InAlP2 (P-4m2)
functional: PW91
remark: without LO-TO splitting
maximum zone-center phonon frequency (no LO-TO splitting): 407 cm^-1

Ge$_2$Ga$_2$Te$_5$ (P$\bar{3}$m1), +2.4% (0001) biaxial strain
functional: BLYP
remark: doubtful: the k-mesh, or the interpolation on it, may be too coarse
density of electronic states g(E) within roughly 0.2 eV on either side of the Fermi level: 0.351 states/eV per atom

LaPd$_3$N$_2$I$_2$ (Cc)
functional: PBEsol
ΔE$_f$: -0.28 eV/atom

niobium(III) nitride (NbN) (P$\bar{6}$2m)
functional: PBE
calculated density: 7.738 g cm⁻³
mean NN distance: 2.086 Å
unit-cell parameter a: 5.228 Å
unit-cell edge length c: 2.908 Å
smallest separation between any niobium atom and another atom: 2.042 Å
expt.: NbN (fcc, Fm-3m): density 8.47 g/cm³

Ti$_2$Ag (I4/mmm), pressure: 4.5 GPa
functional: PBEsol
average volume per atom: 16.0 Å3/atom

Mn$_2$FeCo (P4/mmm)
functional: LDA
density of states at the Fermi level: 1.148 states/eV per atom
Fermi velocity averaged over the Fermi surface: 1.978 10⁵ m/s
spin polarization near E$_F$: 72.58 %
maximum spin magnetic moment on a single atom: 2.030 Bohr magnetons

Ta2W2Mo (Fmm2), -2.4% uniaxial strain along [001], other dimensions held
functional: rev-vdW-DF2
density of electronic states g(E) within roughly 0.2 eV on either side of the Fermi level: 0.538 states/eV per atom
strain energy: 12.28 meV per atom
stress along the uniaxial loading direction (positive for tension): -10.20 GPa

MnFe$_7$ (P2/m)
functional: r²SCAN
net magnetization: 2.69 μB/atom

Pd2Au (Cmcm)
functional: PBEsol
distance from Au to its farthest first-shell neighbor: 2.822 Å

ordered Mg$_{0.375}$Cd$_{0.625}$ (P3m1)
functional: PBE
density of electronic states g(E) within roughly 0.2 eV on either side of the Fermi level: 0.343 states/eV per atom

MoN (F-43m)
functional: PBEsol
ΔE$_f$: -0.20 eV/atom
expt.: MoN (phase not stated): formation enthalpy -17 kcal/mol

hcp Ru (P63/mmc)
functional: PET-OMat-S (machine-learned potential)
remark: without LO-TO splitting
maximum zone-center phonon frequency (no LO-TO splitting): 247 cm^-1

sphalerite (zinc monosulfide), -1% (001) biaxial strain
functional: PBEsol
calculated density: 4.240 g cm⁻³
mean NN distance: 2.314 Å
minimum distance from S to its nearest neighbors: 2.314 Å
distance from S to its farthest first-shell neighbor: 2.314 Å
perpendicular strain ε$_⊥$ along the (001) normal: 1.201 %
expt.: unstrained ZnS (sphalerite, F-43m): density 4 g/cm³ (specific gravity)

InGa$_3$Al$_2$P$_6$ (Pm)
functional: SevenNet-l3i5 (machine-learned potential)
lowest zone-center optical phonon frequency (negative if imaginary): 64.00 cm^-1

trigermanium tetranitride (Ge$_3$N$_4$) (P31c), -2.4% (0001) biaxial strain
functional: PBEsol
calculated E$_g$: 2.49 eV

HfWN$_2$ (P$\bar{6}$), (0001) biaxial strain, ε$_∥$ = -2.25%, ε$_⊥$ = 0
functional: PBE
density of electronic states g(E) within roughly 0.4 eV on either side of the Fermi level: 0.144 states/eV per atom
strain energy: 26.98 meV per atom
mean in-plane stress σ$_∥$ (positive = tensile): -17.10 GPa

BiLuO3 (P3m1)
functional: WC
calculated direct gap E$_g$,dir: 1.827 eV

In4Ga3AlN8 (P3m1), -1% biaxial strain in the (11-20) plane
functional: GFN1-xTB (tight binding)
average volume per atom: 14.8 Å3/atom

Pb₂HfNbO₆ (No. 123), -1% uniaxial strain along [100]
functional: SevenNet-0 (machine-learned potential)
strain energy: 1.128 meV per atom
stress along the uniaxial loading direction (positive for tension): -2.579 GPa

niobium hemicarbide (Nb$_2$C) (P$\bar{3}$m1)
functional: MACE-MPA-0 (machine-learned potential)
lowest zone-center optical phonon frequency (negative if imaginary): 153.0 cm^-1

ScAl3O6 (R3), +2.4% uniaxial strain along [0001]
functional: MACE-MPA-0 (machine-learned potential)
remark: without LO-TO splitting
maximum zone-center phonon frequency (no LO-TO splitting): 689 cm^-1

SnSSe (P-3m1), -1.6% biaxial strain in the (0001) plane
functional: PBE+D3(BJ)
strain energy: 5.227 meV per atom
mean in-plane stress σ$_∥$ (positive = tensile): -2.230 GPa

Co$_4$C$_2$AsCl (P$\bar{6}$m2)
functional: PBEsol
density of electronic states g(E) within roughly 0.2 eV on either side of the Fermi level: 0.482 states/eV per atom

AuInSn$_2$ (P$\bar{3}$m1)
functional: PBE
elastic stiffness c13: 33.17 GPa
elastic stiffness c33: 39.01 GPa
elastic stiffness c44: 12.92 GPa
ν$_{VRH}$: 0.368
longitudinal wave speed c$_L$ in a polycrystal: 2.570 km/s
transverse acoustic velocity v$_T$ in polycrystalline form: 1.175 km/s